Calculations on an O atom (neighbours Ga at 1.86 Å (which has 3 O), In at 2.06 Å (5 O), In at 2.21 Å (5 O); 2.45 Å from the defect) at an O vacancy holding one H (charge -1; as H on metal; the missing O was bonded to 2 In and 2 Ga; nearest metals Ga at 1.8 Å, In at 2.3 Å, In at 2.6 Å, Ga at 3.4 Å and Ga at 3.5 Å) in amorphous indium-gallium oxide (3:1 In:Ga) with LAK ΔSCF on r2SCAN geometries (remark: not checked against measurements; a learned potential made the glass; the structure isn't a minimum in HSE06; it may ionize in a larger cell; metals trap two of the electrons, and in HSE06 such forms are almost never as stable as charge +1; includes a lasting rearrangement of the glass; without the cell's charged background, about 0.2 eV higher per unit of positive charge) yield an O 1s chemical shift in binding energy, referenced to the average of all O sites in the defect-free film of -0.23 eV. Calculations on an O atom (of a hydroxyl; neighbours Ga at 1.91 Å (which has 4 O), Zn at 2.00 Å (4 O), In at 2.47 Å (7 O); H at 0.981 Å; 0.98 Å from the defect) at interstitial H (charge -1; as a hydroxyl; nearest metals Ga at 2.2 Å, Zn at 2.3 Å, In at 2.4 Å, In at 3.0 Å and In at 3.0 Å) in amorphous In-Ga-Zn oxide (In:Ga:Zn = 2:1:1) with LAK ΔSCF on r2SCAN geometries (remark: a learned potential made the glass; it may ionize in a larger cell; metals trap two of the electrons, and in HSE06 such forms are almost never as stable as charge +1; without the cell's charged background, about 0.2 eV higher per unit of positive charge) yield an O 1s chemical shift in binding energy, referenced to the average of all O sites in the defect-free film of 1.39 eV. Calculations on an O atom (bonded to 3 Zr at 2.02 to 2.20 Å; 2.1 Å from the defect's centre; 5.1 Å into the amorphous Hf0.5Zr0.5O2 from the interface) at an O vacancy (charge +2; 5.6 Å into the amorphous Hf0.5Zr0.5O2 from the interface) in a stack of non-crystalline Hf$_{0.5}$Zr$_{0.5}$O$_{2}$ layer over a non-crystalline SiO$_{2}$ underlayer with r2SCAN ΔSCF on HSE06 geometries (remark: atoms' shifts narrowly missed their lab check; one small model of the interface; includes a wider rearrangement of the stack) yield an O 1s BE shift vs. the same atom without the defect of 0.39 eV. With r2SCAN ΔSCF, we obtain for an O atom (neighbours Ga at 1.83 Å (which has 4 O), Ga at 1.91 Å (5 O), Zn at 1.91 Å (4 O); 1.79 Å from the defect) at an O vacancy (charge +2; the missing O was bonded to 1 In, 1 Ga and 1 Zn; nearest metals Zn at 1.7 Å, Ga at 1.9 Å, In at 2.3 Å, Ga at 3.5 Å and Ga at 3.8 Å) in amorphous oxide with a metal composition of In:Ga:Zn = 2:3:1 (remark: not checked against measurements; a learned potential made the glass; without the cell's charged background, about 0.2 eV higher per unit of positive charge) an O 1s chemical shift in binding energy, referenced to the average of all O sites in the defect-free film of 0.53 eV. Calculations on an O atom (bonded to 2 Ga at 1.85 Å and 1 Zn at 1.92 Å; 2.8 Å from the defect's centre; 1.4 Å into the amorphous InGa3Zn2O8 from the interface) at interstitial O (charge -2; 0.8 Å into the amorphous InGa3Zn2O8 from the interface) in a stack of non-crystalline Al$_{2}$O$_{3}$ layer over a non-crystalline InGa$_{3}$Zn$_{2}$O$_{8}$ underlayer with PBEsol ΔSCF on HSE06 geometries (remark: atoms' shifts narrowly missed their lab check; one small model of the interface; includes a wider rearrangement of the stack; atoms move off their sites) yield an O 1s binding energy shift relative to the average inside the defect-free amorphous InGa$_{3}$Zn$_{2}$O$_{8}$ of -0.88 eV, an O 1s initial-state shift with respect to the average binding energy in the interior of the amorphous InGa$_{3}$Zn$_{2}$O$_{8}$ without the defect of -1.09 eV and an O 1s binding energy shift arising from final-state effects, relative to the average line inside the amorphous InGa$_{3}$Zn$_{2}$O$_{8}$ in the absence of the defect of 0.21 eV. Calculations on an O atom (of a hydroxyl; neighbours Zn at 1.96 Å (which has 4 O), Ga at 2.15 Å (5 O), In at 2.31 Å (5 O); H at 0.991 Å; 0.99 Å from the defect) at interstitial H (charge -1; as a hydroxyl; nearest metals Ga at 2.4 Å, In at 2.5 Å, Ga at 2.5 Å, Zn at 2.6 Å and Zn at 2.6 Å) in amorphous oxide with a metal composition of In:Ga:Zn = 5:1:6 with LAK ΔSCF on r2SCAN geometries (remark: a learned potential made the glass; it may ionize in a larger cell; metals trap two of the electrons, and in HSE06 such forms are almost never as stable as charge +1; includes a lasting rearrangement of the glass; without the cell's charged background, about 0.2 eV higher per unit of positive charge) yield an O 1s chemical shift in binding energy, referenced to the average of all O sites in the defect-free film of 1.36 eV. Calculations on an O atom (in C2H3O2; bonded to C, and to Zn of the surface; one of 2 alike) of reacted acetic acid (split into C2H3O2 (on Zn) and H (on F)) on fluorinated wurtzite ZnO(0001), with 5.6 bridging F per nm² (coverage 0.92 per nm²) with HSE06 ΔSCF on r2SCAN+rVV10 geometries (remark: not checked against measurements; the slab has an unscreened polarization field; other products may be lower) yield an O 1s binding energy shift relative to O bonded to C in gas-phase AcOH of -1.03 eV. Calculations on an O atom (bonded to 2 Si at 1.62 to 1.64 Å with an angle of 167°; 3.8 Å from the defect's centre; 1.1 Å into the amorphous SiO2 from the interface) at a Si dangling bond (backed by three Si, a model of the Pb1 centre) with added Br (charge 0; at the interface) in a stack of SiO$_{2}$ on (001) silicon with PBEsol ΔSCF on HSE06 geometries (remark: atoms' shifts narrowly missed their lab check; one small model of the interface) yield an O 1s BE shift vs. the same atom without the defect of -0.13 eV, an O 1s core-level shift in the initial-state approximation, with respect to the same atom in the absence of the defect of -0.09 eV and a final-state relaxation contribution to the O 1s BE shift vs. the same atom with no defect of -0.04 eV. With LAK ΔSCF on r2SCAN geometries, we obtain for an O atom (of a hydroxyl; neighbours Zn at 1.91 Å (which has 4 O), In at 2.29 Å (6 O); H at 0.974 Å; 0.97 Å from the defect) at an O vacancy holding two H (charge +2; as one H on metal and a hydroxyl; the missing O was bonded to 4 In; nearest metals In at 2.1 Å, In at 2.3 Å, In at 2.3 Å, In at 2.7 Å and Zn at 3.7 Å) in amorphous indium-zinc oxide (2:1 In:Zn) (remark: a learned potential made the glass; without the cell's charged background, about 0.2 eV higher per unit of positive charge) an O 1s chemical shift in binding energy, referenced to the average of all O sites in the defect-free film of 1.50 eV. Calculations on an O atom (bonded to C; O-C 1.15 Å) of intact adsorbed Cr(CO)6 on hydroxylated monoclinic HfO2(-111), with 2.3 terminal OH and 2.3 bridging OH per nm² (coverage 0.76 per nm²) with PBEsol ΔSCF on r2SCAN+rVV10 geometries (remark: not checked against measurements; a bond of the surface opens) yield an O 1s binding energy shift relative to O bonded to C in gas-phase Cr(CO)$_{6}$ of -1.91 eV. Calculations on the Ge$_{La}$–H$_{i}$ center in A-La$_{2}$O$_{3}$ (charge +2, atom: O with 5 La at 2.40 to 2.81 Å, 3.6 Å from the defect) with HSE06 ΔSCF on r2SCAN geometries (remark: such values missed their lab check) yield an O 1s XPS chemical shift vs. the equivalent site in the defect-free crystal of -0.10 eV and an O 1s core-level binding energy shift relative to the average over O sites in the perfect crystal of -0.36 eV. With PBEsol ΔSCF on r2SCAN+rVV10 geometries, we obtain for an O atom (in CHO; bonded to C, and to Ge of the surface) of reacted CO (turned into CHO2 (with OH from the slab, on Ge)) on OH/H-terminated Ge(100)-(2×1) (one of each per dimer, all OH on the same side of the dimer row) (coverage 0.78 per nm²) (remark: not checked against measurements; other products may be lower) an O 1s binding energy shift relative to O bonded to C in gas-phase CO of -5.61 eV. Calculations on an O atom (bonded to 2 Hf at 1.89 to 2.12 Å and 1 Ta at 2.22 Å; 3.1 Å from the defect's centre; 2.0 Å into the monoclinic HfO2(001) from the electrode's outer plane) at Cl on O's site (2.2 Å into the monoclinic HfO2(001) from the electrode's outer plane) in a stack of monoclinic HfO$_{2}$(001) sandwiched between TaN(001) electrodes with r2SCAN ΔSCF (remark: atoms' shifts narrowly missed their lab check; one small model of the interface; the stack has a lower, rebuilt form) yield an O 1s BE shift vs. the same atom without the defect of 0.54 eV. Calculations on an O atom (bonded to 3 Hf at 2.10 to 2.14 Å; 5.7 Å into the amorphous HfO2 from the interface) in a stack of non-crystalline HfO$_{2}$ layer over a non-crystalline InGaZnO$_{4}$ underlayer with r2SCAN ΔSCF on HSE06 geometries (remark: atoms' shifts narrowly missed their lab check; one small model of the interface) yield an O 1s core-electron binding energy shift (ΔCEBE), with the a-HfO$_{2}$ interior average set to zero of -0.01 eV. With HSE06 ΔSCF on r2SCAN geometries, we obtain for the Al$_{Mg}$–V$_{Mg}$ center in periclase (MgO) (charge -1, atom: O with 1 Al at 1.90 Å and 4 Mg at 2.00 to 2.20 Å, 1.9 Å from the defect) (remark: such values missed their lab check) an O 1s core-level binding energy shift from the defect-free crystal of -0.55 eV. Calculations on an O atom (neighbours Ga at 1.84 Å (which has 4 O), Zn at 1.87 Å (4 O), In at 2.12 Å (5 O); 3.0 Å from the defect) at interstitial H (charge -1; as H on metal; nearest metals In at 1.8 Å, In at 2.8 Å, Zn at 2.9 Å, Ga at 3.2 Å and In at 3.2 Å) in amorphous In-Ga-Zn oxide (In:Ga:Zn = 10:1:1) with HSE06 ΔSCF on r2SCAN geometries (remark: not checked against measurements; a learned potential made the glass; usually not the lowest form at this charge; includes a lasting rearrangement of the glass; without the cell's charged background, about 0.2 eV higher per unit of positive charge) yield an O 1s chemical shift in binding energy, referenced to the average of all O sites in the defect-free film of -0.03 eV. Calculations on an O atom (in CH3AlClO3; bonded to H and O; accepting an H bond from O, donating an H bond to Cl) of the adsorbed product of the step O-AlMeCl* + O3 → O-AlCl(CH2-OOOH)* (earlier: AlMe2Cl monomer binds at O-H and loses Me as CH4) on hydroxylated α-Al$_{2}$O$_{3}$(0001) slab carrying 15.3 bridging OH groups per square nanometer of surface (coverage 0.73 per nm²) with r2SCAN ΔSCF on r2SCAN+rVV10 geometries (remark: not checked against measurements; the product may have lower forms; less sure, as electrons probably drifted into a level that the hole pulls down) yield an O 1s core-level shift (CLS) from O bonded to O in the free O$_{3}$ molecule of -4.56 eV and a final-state contribution to the O 1s core-level shift relative to O bonded to O in gas-phase O$_{3}$ of -1.87 eV. With PBEsol ΔSCF on r2SCAN geometries, we obtain for Cl on C's site next to interstitial O in 4H-SiC (space group P63mc) (4H polytype, charge +3, on the C site with 4 Si at 1.88 to 1.90 Å, atom: O with 1 C at 1.43 Å and 1 Si at 1.62 Å, part of the defect) (remark: such values missed their lab check) an O 1s BE shift referenced to the oxygen-on-carbon defect with charge +2 of -0.95 eV. Calculations on an O atom (bonded to 4 La at 2.27 to 2.55 Å; 4.4 Å from the defect's centre; 5.0 Å into the amorphous La2O3 from the interface) at an O vacancy (charge 0; 3.5 Å into the amorphous La2O3 from the interface) in a stack of non-crystalline La$_{2}$O$_{3}$ layer over a non-crystalline HfO$_{2}$ underlayer with r2SCAN ΔSCF on HSE06 geometries (remark: atoms' shifts narrowly missed their lab check; one small model of the interface; includes a wider rearrangement of the stack; atoms move off their sites; the atoms were relaxed in a higher electronic state) yield an O 1s binding energy shift relative to the average inside the defect-free amorphous La$_{2}$O$_{3}$ of -0.31 eV. With r2SCAN ΔSCF, we obtain for the Ca$_{Ga}$–Zr$_{Ga}$ center in monoclinic Ga$_{2}$O$_{3}$ (charge 0, on the Ga site with 6 O at 1.94 to 2.07 Å, atom: O with 2 Ga at 1.85 to 2.01 Å, 1 Zr at 2.11 Å and 1 Ca at 2.35 Å, 2.1 Å from the defect) (remark: such values missed their lab check) an O 1s XPS chemical shift vs. the equivalent site in the defect-free crystal of -0.14 eV, an O 1s core-level binding energy shift relative to the average over O sites in the perfect crystal of -0.04 eV, an O 1s initial-state CLS vs. the equivalent site in defect-free bulk of -0.25 eV and a ΔE$_{B}$(O 1s) due to final-state effects (vs. the same site in the pristine host) of 0.11 eV. Calculations on the La$_{Zr}$–H$_{i}$ center in ordered Hf$_{0.5}$Zr$_{0.5}$O$_{2}$ (space group #7) (polar orthorhombic phase, Hf and Zr in alternate (001) planes, charge 0, atom: O with 1 Hf at 2.02 Å, 1 Zr at 2.07 Å and 1 La at 2.21 Å, 2.2 Å from the defect) with PBEsol ΔSCF on r2SCAN geometries (remark: such values missed their lab check) yield an O 1s XPS chemical shift vs. the equivalent site in the defect-free crystal of -0.24 eV and an O 1s core-level binding energy shift relative to the average over O sites in the perfect crystal of -0.46 eV. With LAK ΔSCF on r2SCAN geometries, we obtain for an O atom (neighbours Ga at 1.94 Å (which has 5 O), Zn at 2.09 Å (4 O), In at 2.23 Å (6 O), In at 2.38 Å (6 O)) in amorphous oxide with a metal composition of In:Ga:Zn = 1:2:1 (defect-free, quenched sample 7) (remark: not checked against measurements; a learned potential made the glass) an O 1s chemical shift in binding energy, referenced to the average of all O sites in the defect-free film of -0.73 eV. Calculations on an added O atom (bonded to 1 O at 1.46 Å and 1 In at 2.21 Å with an angle of 104°; 3.2 Å into the amorphous InGaZnO4 from the interface) at interstitial O (charge 0; 3.2 Å into the amorphous InGaZnO4 from the interface) in a stack of amorphous SiO2 on amorphous InGaZnO4 with r2SCAN ΔSCF on HSE06 geometries (remark: atoms' shifts narrowly missed their lab check; one small model of the interface; includes a wider rearrangement of the stack) yield an O 1s binding energy shift relative to the average inside the defect-free amorphous InGaZnO$_{4}$ of 1.24 eV. With LAK ΔSCF on r2SCAN geometries, we obtain for the O atom (of those within 4 Å) whose 1s level changes most at interstitial H (charge -1) in amorphous gallium-zinc oxide (2:1 Ga:Zn) (remark: not checked against measurements; a learned potential made the glass; without the cell's charged background, about 0.2 eV higher per unit of positive charge; some sites include a lasting rearrangement of the glass; most sites probably have a lower form) an O 1s XPS binding energy shift from the oxygen average of the defect-free film, mean of the 4 sites coordinated to 1 Ga and 2 Zn of -0.73 eV.